First-principles data

Cr₄GaAlC₂ (P-6m2) / r2SCAN / ρ: 6.04 g/cc / energy relative to the most stable decomposition products: 1 meV atom⁻¹ / cohesive energy of the solid: 4.56 eV atom⁻¹ / DOS(EF): 0.46 per eV per atom
Sr₇YCu₈O₁₆ (I4/mmm) / r2SCAN+U / ρ: 5.84 g/cc / energy relative to the most stable decomposition products: 21 meV atom⁻¹ / DOS(EF): 0.10 per eV per atom